Computed values

amorphous In-Ga-Zn oxide (In:Ga:Zn = 1:3:6), O atom (bonded to 4 Zn; 3.64 Å from the defect) at an O vacancy holding two H (charge +2; as one H on metal and a hydroxyl; the missing O was bonded to 2 Ga and 1 Zn; nearest metals Ga at 1.8 Å, Ga at 1.9 Å, Zn at 2.6 Å, Zn at 3.2 Å and Ga at 3.4 Å) by r²SCAN (remark: not checked against measurements; a learned potential made the glass; without the cell's charged background, about 0.2 eV higher per unit of positive charge; with the core hole its sign may differ) => initial-state O 1s binding energy relative to the average for oxygen in the defect-free film 0.73 eV, initial-state chemical shift of the O 1s XPS binding energy from the same atom's defect-free value -0.02 eV
cubic Ga$_{7}$AlAs$_{8}$ (space group No. 216), Na$_{\mathrm{Ga}}$ center, ordered alloy, Wyckoff 24g, coordinated by 4 As at an average 2.46 Å, chemical potentials set to the elemental phases (all Δμ = 0) by HSE06 (remark: a lower state may be missing; not checked against measurements) => formation energy with the Fermi level at midgap 2.41 eV, favoured charge state with the Fermi energy at the middle of the band gap -2 e, E$_{form}$ at the VBM (q = 0) 2.87 eV, E$_{form}$ at the VBM (q = -1) 3.19 eV, E$_{form}$ at the VBM (q = -2) 3.90 eV
polar orthorhombic ZrO$_{2}$ (space group 29) with cation-site Tb at 6.25% and compensating O vacancies on 1.56% of the O sublattice, stress-free, one SQS (Zr$_{30}$Tb$_{2}$O$_{63}$), homogeneous switching, polar layers become spacers and spacers become polar by r²SCAN (remark: the same calculation in r2SCAN+rVV10 missed its lab check; real films switch at far lower fields) => intrinsic switching field from the maximum slope of the energy path, forward 5.3 MV/cm, homogeneous-switching coercive field from the path's steepest slope, backward 5.1 MV/cm
bare (10$\bar{1}$0) surface of AlN, ordered monolayer of the phosphonic acid C11H23O3P (R-PO(OH)2 → RPO3H* + H*, R = undec-10-enyl, H* on a surface anion), 3.24 molecules/nm², 1 per cell by optB88-vdW on rev-vdW-DF2 geometries (remark: not checked against measurements; protons moved, so the layer isn't quite the equation's product) => SAM formation energy per molecule vs the unfunctionalized surface and gas-phase precursor (negative if exothermic) -7.80 eV
triclinic Ge$_{4}$Se$_{3}$S (space group No. 2), N$_{\mathrm{Se}}$ center, ordered alloy, Wyckoff position 2i, coordinated by 3 Ge at an average distance of 2.56 Å by HSE06 (remark: may be too deep; a lower state may be missing; not checked against measurements) => transition level ε(0/-) measured from the VBM 0.11 eV, transition level ε(0/-) measured down from the CBM 1.35 eV
4H-SiC (space group No. 186), O$_{\mathrm{i}}$–Ti$_{\mathrm{Si}}$ complex, 4H polytype, charge +1, spin 1/2, on the quasi-cubic site of Si, about Cs symmetry, nucleus: Ti with 1 O at 1.93 Å and 5 C at 1.97 to 2.83 Å, part of the defect, 2.35 Å from the atom with the most spin by HSE06 (remark: transition-metal guests' couplings missed their lab check; much of the isotropic part may be the PAW potential's error; the orbital term is left out, and may be large) => smallest-magnitude principal value of the ⁴⁷Ti hyperfine tensor 7.78 MHz, intermediate-magnitude principal value of the ⁴⁷Ti hyperfine tensor 11.5 MHz, principal titanium-47 hyperfine parameter of greatest magnitude 17.1 MHz, core spin-polarisation contribution to the ⁴⁷Ti Fermi contact term 6.57 MHz
OH-terminated SiO$_{2}$(101) (α-cristobalite, single silanols, 4.9 OH nm⁻²), etch step (*O)SiCl3 + Cl2(g) → *OCl + SiCl4(g) (Cl2 breaking the last Si-O back bond; once the site has reacted with 2 HCl), 1.63 nm² surface cell by HSE06-D3(BJ)//r2SCAN+rVV10 with a ωB97M-V cluster correction (remark: r2SCAN+rVV10 missed its lab check on barriers; a lower path may exist) => activation energy from the adsorbed state 3.39 eV, relative TS energy (separated reactants = 0) 3.11 eV, reverse barrier height measured from the adsorbed product state 1.92 eV, overall energy barrier (largest increase from any state to a subsequent one, including desorption) 3.39 eV
the reactant complex of the gas-phase oxidative addition RhH(CO)3 + PH3 → RhH2(PH2)(CO)3, singlet by r2SCAN-D4//ωB97X-D3(BJ) (remark: not checked against measurements) => enthalpy minus the summed enthalpies of the isolated reactants, all at 298 K -89.2 kJ/mol
the gas-phase dissociative electron attachment e⁻ + BMe2(CH2SiMe3) → BMe(CH2SiMe3)⁻ + CH3 by ωB97M-V//ωB97X-D3(BJ) (remark: not checked against measurements) => thermochemical threshold E$_{th}$(0 K) 4.34 eV
α-Al2O3 (space group R-3c), Ca on Al's site next to interstitial Cu, charge +2, spin 1, about C1 symmetry, nucleus: Ca with 6 O at 2.05 to 2.33 Å, part of the defect, 3.88 Å from the atom with the most spin by HSE06 (remark: the isotropic part lacks core polarization) => ⁴³Ca Fermi contact coupling -0.35 MHz, anisotropic ⁴³Ca hyperfine constant b (A∥ = a + 2b) -0.32 MHz
GaP, H$_{\mathrm{i}}$–H$_{\mathrm{i}}$ complex, charge 0, atom: P with 4 Ga at 2.35 to 2.39 Å, 2.8 Å from the defect by HSE06 ΔSCF on r2SCAN geometries (remark: such values missed their lab check, which had only other elements; one k-point can split like atoms by about 0.3 eV) => P 2p XPS chemical shift relative to the defect-free host -0.04 eV
As3≡Ga• dangling bond near the Al$_{2}$O$_{3}$/In$_{0.5}$Ga$_{0.5}$As(110) interface, 1.2 Å into the In0.5Ga0.5As from interface 1, the upper (110) face of In0.5Ga0.5As against Al2O3, total charge +1, reaction: Ga-H + H in a bond of the channel → bare Ga + H2 by r²SCAN (remark: one path at one site in one model; the bonds that change differ from those named; the reactants have a lower arrangement; not checked against measurements) => E$_{IS}$ relative to isolated DB⁰ + H$_{2}$(g) + h⁺ at the In$_{0.5}$Ga$_{0.5}$As VBM -0.09 eV
amorphous In-Ga-Zn oxide (In:Ga:Zn = 1:1:4), Zn atom (bonded to 3 O and 1 H; to 4 O without the defect; 1.81 Å from the defect) at an O vacancy holding one H (charge +1; as H on metal; the missing O was bonded to 1 Ga and 2 Zn; nearest metals Ga at 1.8 Å, Zn at 2.1 Å, Zn at 2.8 Å, Zn at 3.2 Å and Zn at 3.3 Å) by r²SCAN (remark: not checked against measurements; a learned potential made the glass; without the cell's charged background, about 0.2 eV higher per unit of positive charge; with the core hole its sign may differ) => initial-state Zn 1s binding energy relative to the average for zinc in the defect-free film 0.81 eV, initial-state chemical shift of the Zn 1s XPS binding energy from the same atom's defect-free value 0.90 eV
amorphous In-Zn oxide (In:Zn = 2:1), In atom (bonded to 5 O at 2.08 to 2.33 Å), defect-free, quenched sample 4 by r²SCAN (remark: such values missed their lab check, which had only other elements; a learned potential made the glass; the sign means little, as η is near 1) => ¹¹⁵In quadrupolar coupling constant C_Q 146 MHz, EFG asymmetry parameter η 0.95
the reaction chd* → cyclo[CH2CHCHCHCHCH]* + H* on Ru(0001) precovered with 2.5 acac per nm², 1.59 nm² cell, acac: acetylacetonate, chd: 1,3-cyclohexadiene by harmonic transition-state theory on RPBE//rev-vdW-DF2 (remark: any barrier to entering the layer is left out; may be too fast, as any rise to the separated fragments isn't counted) => base-10 logarithm of the reaction probability per incident gas molecule at 300 °C, if not blocked by the layer -10.9
gas-phase protolysis MoCp2Cl2 + CH3OH → Mo(CH3O)Cp2Cl + HCl by r2SCAN-D4//ωB97X-D3(BJ) (remark: the same calculation in ωB97M-V missed its lab check on transition metals' reaction enthalpies) => ΔH of reaction at 298 K 52.1 kJ/mol
Si2H6 adsorbed on Si-terminated NiSi2(111) precovered with 15.6 Ni per nm², 1.15 nm² cell by optB88-vdW//rev-vdW-DF2 (remark: the same calculation in rev-vdW-DF2 missed its lab check on clean surfaces; the surface itself rearranges; an adsorbate has partly split) => E$_{ads}$ (negative if bound) -2.19 eV
freestanding 1LG, one impact of a neutral 25 eV Ar atom, normally incident, offset 0.1 Å from the centre of the widest interatomic gap at the top, straight-line path 1.32 Å from an outermost C and 1.36 Å from a second outermost C, T$_{s}$ = 0 K by r2SCAN molecular dynamics (remark: one trajectory, not a mean) => Ar projectile depth at deepest penetration (from the topmost host atom, positive downward) -0.86 Å, projectile–C d$_{min}$ over the whole run 1.92 Å, maximum C recoil energy in the slab 2.18 eV
amorphous HfO$_{2}$ with 6.7 OH/nm², band of the Hf-Cl stretch of Cl bonded to Hf (the lower in wavenumber of 2 such; one mode per cell) at the reacting site after the step O-HfCl3* + H2O → O-HfCl2(OH)* + HCl (earlier: HfCl4 binds at O-H and loses Cl as HCl), cell area 1.2 nm² by PBEsol (remark: one small patch, and a learned potential made the glass; the product may have lower forms) => average interatomic distance in the bonds that stretch 2.429 Å
ZnSnO$_{3}$ glass, reaction Zn-O + NH3 → Zn-NH2 + H-O of one molecule with one Zn-O bond, attack at the Zn of one ZnO4 unit, on a typical 2.09 Å bond whose leaving O is linked to 2 Sn and 1 Zn at 95° and 140° to it by r2SCAN+rVV10 (remark: a learned potential made the glass; other bonds change too) => ZPE(pre-reaction complex) − ZPE(free molecule) − ZPE(empty glass) 0.18 eV, zero-point energy correction to the transition-state energy relative to the free gas and the empty glass 0.02 eV, zero-point energy correction to the reaction energy (relative to the free gas and the empty glass) 0.14 eV
EtSH adsorbed on bare monoclinic ZrO2(001), coverage 0.93 per nm², intact by RPBE-D3//r2SCAN+rVV10 (remark: not checked against measurements; the surface is metastable, as it has a lower form; at best metastable, as a reacted form is lower in r2SCAN+rVV10) => adsorption energy E$_{ads}$ (negative = exothermic) -0.93 eV
the reaction Al(N(CH3)2)(Me-amd)* → Al(N(CH3)2)* + Me-amd* on Al/Cu-terminated θ-CuAl2(101), Me-amd: N,N'-dimethylacetamidinate by rev-vdW-DF2 (remark: this method puts whole depositions too far uphill) => reaction energy E$_{rxn}$, non-interacting separate adsorbates 0.36 eV
zinc-blende CdTe (space group F-43m), Tc on Cd's site, net spin 4 μB at charge +1 and 5 μB at charge 0 by DD-r2SCAN + one-dimensional multiphonon theory with HSE06 coupling (remark: the spin is unsure; from an extrapolated curve; near or past the s-wave limit, so it only shows fast capture; such values missed their lab check badly, and real capture can be far faster) => direct multiphonon hole capture cross-section at room temperature, charge state 0 1.1e-13 cm²
O$_{2}$ adsorbate on the Ir(211) slab with a pre-existing adlayer of 1.6 Cp rings/nm², surface cell area 1.82 nm² by optB88-vdW//rev-vdW-DF2 (remark: the same calculation in rev-vdW-DF2 missed its lab check on clean surfaces) => E$_{ads}$ (negative if bound) -2.64 eV
dissociation of CH$_{2}$* into CH* and H* on the Si-terminated HfSi(210) surface (lattice parameters b < c < a) by harmonic transition-state theory on rev-vdW-DF2 (remark: this method missed its lab check on barriers) => base-10 logarithm of the forward reaction rate constant in s⁻¹ at 200 °C 3.9, base-10 logarithm of the forward reaction rate constant in s⁻¹ at 300 °C 5.5, base-10 logarithm of the forward reaction rate constant in s⁻¹ at 400 °C 6.6, log10 of the site-normalized backward rate constant in s⁻¹ at unit coverages, 300 °C 6.9
wurtzite GaN (space group P63mc), Mg on Ga's site next to Zn on Ga's site, charge 0, spin 1, about Cs symmetry, nucleus: Ga with 4 N at 1.92 to 1.95 Å, 1.92 Å from the atom with the most spin, mean of 2 alike by HSE06 (remark: probably depends on the cell's size) => nuclear quadrupole coupling constant (NQCC) of gallium-69 4.75 MHz, EFG asymmetry parameter η 0.89, Voronoi atomic spin population ρ -0.007 electrons, PAW-sphere s spin population of the atom -0.006 electrons, PAW-sphere p spin population of the atom -0.011 electrons, d-orbital spin population in the atom's PAW sphere 0.010 electrons
surface reaction C5H5* + O* → cyclo[CCHCHCHCH]* + OH* over Pt(111) by harmonic transition-state theory on r2SCAN+rVV10//rev-vdW-DF2 (remark: the same calculation in rev-vdW-DF2 missed its lab check on barriers) => log10 of the forward rate constant in site⁻¹ s⁻¹ at 200 °C and unit coverages -4.5, log10 of the forward rate constant in site⁻¹ s⁻¹ at 300 °C and unit coverages -1.4, log10 of the forward rate constant in site⁻¹ s⁻¹ at 400 °C and unit coverages 0.8, log10 of the site-normalized backward rate constant in s⁻¹ at unit coverages, 300 °C 5.0
amorphous Hf$_{0.5}$Zr$_{0.5}$O$_{2}$/amorphous SiO$_{2}$ heterostructure, Hf atom (bonded to 6 O at 1.97 to 2.51 Å; 2.6 Å from the defect's centre; 0.7 Å into the amorphous Hf0.5Zr0.5O2 from the interface) at an O vacancy (charge +2; 2.7 Å into the amorphous Hf0.5Zr0.5O2 from the interface) in a stack by PBEsol ΔSCF on HSE06 geometries (remark: atoms' shifts narrowly missed their lab check; one small model of the interface; includes a wider rearrangement of the stack; atoms move off their sites; the frozen core made Hf's shifts 21% too large in test molecules) => ΔE$_{B}$(Hf 4f) relative to the same atom in the defect-free system 0.90 eV, initial-state Hf 4f binding energy shift relative to the same atom in the defect-free structure 0.95 eV, final-state contribution to the Hf 4f core-level shift relative to the same atom without the defect -0.05 eV
amorphous In-Zn oxide (In:Zn = 5:1), O atom (bonded to 2 In and 2 Zn; 2.27 Å from the defect) at an O vacancy holding two H (charge +2; as one H on metal and a hydroxyl; the missing O was bonded to 3 In; nearest metals In at 2.0 Å, In at 2.3 Å, In at 2.7 Å, Zn at 2.8 Å and In at 3.5 Å) by HSE06 on r2SCAN geometries (remark: such values missed their lab check; a learned potential made the glass) => ¹⁷O quadrupole coupling constant (C_Q) -1.28 MHz
hafnon (HfSiO$_{4}$), B$_{\mathrm{Si}}$–Al$_{\mathrm{Si}}$ complex, lowest formation energy configuration for each q by DD-r2SCAN (remark: the pair may not be bound; not checked against measurements) => transition level ε(-/2-) measured from the VBM 2.28 eV, d(E$_{T}$ − E$_{V}$)/dp, -1/-2 level -2 meV/GPa, shift per unit pressure of the (-1/-2) trap depth measured from the conduction band edge, E$_{C}$ − E$_{T}$ 26 meV/GPa
an O vacancy near the interface of SiO2 on Si3N4 (model 2), 0.6 Å into the amorphous SiO2 from interface 1, at a site bonded to 2 Si by HSE06 (remark: one site in one model; a metastable level; this method missed its lab check) => vertical trap level E$_{T}$ − E$_{V}$(a-Si$_{3}$N$_{4}$) for charge +2 → +1 3.72 eV, ionic relaxation energy in charge state +1 after a vertical transition from charge state +2 2.89 eV, 1D configuration coordinate offset ΔQ, charge states +2/+1 3.8 amu^½ Å
InP (space group No. 216), ordered alloy with beryllium at a site fraction x = 1/8 on the indium sublattice, neutral In$_{7}$BeP$_{8}$ supercell, space group F$\bar{4}$3m, uniaxial tension along [111], all other stress components relaxed by r²SCAN (remark: not checked against measurements; earlier instabilities weren't tested) => tensile σ$_{ideal}$ (first true-stress peak) 11.0 GPa, nominal tensile strain at the stress maximum 18.9 %, change in ideal tensile strength relative to the pure host -12.4 %